{"compound": "Zn2SnGeP4", "space_group": "I-4", "system": "(121) surface", "method": "r²SCAN", "surface energy [J/m2]": 0.89}
{"compound": "Zr2RhCu", "space_group": "P21/m", "method": "r2SCAN, with faces that a learned potential relaxed and DFT didn't", "formation energy of a 5 nm particle, from slabs that a learned potential relaxed and DFT didn't [eV per atom]": -0.245}
{"compound": "LiTi2O4 spinel", "method": "r2SCAN, from the optical spectrum", "plasma energy of the free electrons [eV]": 2.20}
{"compound": "Nb2Co3Si Laves phase", "method": "r2SCAN, for the best-conducting or the mean polarisation", "remark": "above a zero of ε1 at 1.48 eV that is too damped to count", "energy of the lowest plasmon for the best-conducting or the mean polarisation [eV]": 21.85}
{"compound": "TaSbO5", "space_group": "C2/c", "method": "HSE", "calculated least direct gap [eV]": 4.82}
{"compound": "Fe5Pd7", "space_group": "C2/m", "method": "r²SCAN", "density [g/cm³]": 10.12, "energy above competing phases [meV/atom]": 32, "cohesive energy [eV/atom]": 4.44, "states at Fermi level [per eV per atom]": 0.64}
{"compound": "Ca2BiF", "space_group": "P4/nmm", "method": "the Bethe-Salpeter equation for an X-ray absorption spectrum (on r2SCAN's bands)", "cross-section at the first peak of the F K edge by the Bethe-Salpeter equation [Mb]": 1.52}
{"compound": "Nb5In", "space_group": "Cmmm", "method": "r²SCAN", "spread of the superconducting gap over the Fermi surface in r2SCAN, with any correction for spin-orbit coupling [%]": 36, "London penetration depth without defects in r2SCAN, with any correction for spin-orbit coupling [nm]": 59, "coherence length without defects in r2SCAN, with any correction for spin-orbit coupling [nm]": 99, "product of λ and the phonons' mean square energy in r2SCAN, with any correction for spin-orbit coupling [meV²]": 208, "logarithmic mean energy of the phonons that couple in r2SCAN, with any correction for spin-orbit coupling [meV]": 15.6}
{"compound": "HfZnAl", "space_group": "Imma", "method": "GGA-PBEsol", "formation energy [eV/atom]": -0.39}
{"compound": "Ti3GeN", "space_group": "Cmcm", "method": "r²SCAN", "product of λ and the phonons' mean square energy in r2SCAN, with any correction for spin-orbit coupling [meV²]": 365, "logarithmic mean energy of the phonons that couple [meV]": 27.6}
{"compound": "BaTe3", "space_group": "P-421m", "method": "r²SCAN", "lattice thermal conductivity along a at 300 K by the Boltzmann equation in r2SCAN [W/(m K)]": 0.59, "lattice thermal conductivity along b at 300 K by the Boltzmann equation in r2SCAN [W/(m K)]": 0.59, "lattice thermal conductivity along c at 300 K by the Boltzmann equation in r2SCAN [W/(m K)]": 0.69, "free path beyond which half of the heat is carried at 300 K by the Boltzmann equation in r2SCAN [nm]": 7.1, "mean lattice thermal conductivity with one isotope of each element at 300 K by the Boltzmann equation in r2SCAN [W/(m K)]": 0.62, "share of the heat-carrying phonons' scattering that is by four-phonon collisions at 300 K by the Boltzmann equation in r2SCAN [%]": 10.1}
{"compound": "NaAu4In2", "space_group": "I4/mmm", "system": "(101) surface", "method": "r²SCAN", "remark": "perhaps lowered by a distortion", "surface energy [J/m2]": 0.51}